DFT-LDA run on tetragonal molybdenum dioxide(001) slab, 7.9 Å thin film (remark: doubtful: the cells may differ in a second way, such as a distortion that only some of them made, so their differences needn't come from the stated change) finished: density of electronic states g(E) within roughly 0.2 eV on either side of the Fermi level = 0.547 states/eV per atom, max. atomic spin moment ms = 0.002 Bohr magnetons
r2SCAN meta-GGA run on rutile-type rhodium dioxide finished: calculated band gap = 0.00 eV
r2SCAN meta-GGA run on TaNbC (P3m1), neutral Ta interstitial, 27-atom cell finished: density of electronic states g(E) within roughly 0.4 eV on either side of the Fermi level = 0.346 states/eV per atom
PBE+D4 run on rhombohedral Sb2Se3 (R-3m), sheet, 3 layers finished: electron affinity χ = 4.94 eV [experiment: Sb2Se3 (Pnma): electron affinity 4.15 eV]
DFT (PBEsol) run on Mg2AsCl(11-20) slab (R3m), 4.4 Å thin film finished: valence band maximum below the vacuum level = 5.38 eV
DFT (PBE) run on Ge5Si (I-4m2), arsenic substituting for silicon, 1 of 5 replaced (remark: doubtful) finished: ΔE_sub = 0.34 eV
DFT (PBEsol) run on TaTi3Si4 (Pmmm), neutral Ti vacancy (site 3 of 3), 32-atom cell finished: density of electronic states g(E) within roughly 0.4 eV on either side of the Fermi level = 0.603 states/eV per atom
DFT (PBE) run on Cu2NiPt(110) slab (Pmm2), 8.5 Å thin film finished: work function φ = 5.16 eV
DFT-LDA run on GeBiSbSe4 (R3m) (remark: doubtful) finished: electron band mass = 0.17 m₀
DFT (PBEsol) run on Zn2SrSb2(11-20) slab (P-3m1), 4.6 Å thin film finished: electron affinity χ = 3.10 eV
DFT-LDA run on AlB2N3(100) slab (Imm2), 5.5 Å thin film (remark: doubtful: it includes the strain energy of another functional's geometry) finished: surface energy = 2.15 J/m^2
DFT (PBE) run on Al2CuCo (P4/mmm), ruthenium substituting for cobalt, dopant: Ru, 25% finished: unit-cell edge length a = 2.919 Å, lattice constant c = 5.979 Å, mean dopant-site bond length (CN = 8) = 2.536 Å, per-atom volume change ΔV/V0 = 1.861 %